r²SCAN on HSE06 geometries predicts that the N-vacancy pair (N_O–Vac_O) in m-hafnium(IV) oxide (charge 0, spin 1/2, on the O site with 4 Hf at a mean 2.20 Å and the O site with 3 Hf at a mean 2.08 Å, about C1 symmetry, nucleus: Hf with 7 O at 2.05 to 2.25 Å, 3.37 Å from the atom with the most spin) has a spin density integrated over the atom's Voronoi cell of 0.006 electrons.
DFT-LDA gives perovskite SrHfO3 with 2 Ta for Hf and 1 Sr vacancy in 8 formula units (lowest arrangement found, stress-free, space group P1, pseudocubic axes a ≤ b ≤ c, single domain at 0 K and fixed strain) (remark: the same calculation in r2SCAN+rVV10 missed its lab check; the cell is polar, so this may be a frozen ferroelectric's response) a smallest principal value of the zero-frequency dielectric tensor of 30.0, a second-largest eigenvalue of the total (electronic + ionic) dielectric tensor of 34.3 and a maximum static dielectric eigenvalue ε_max of 37.2.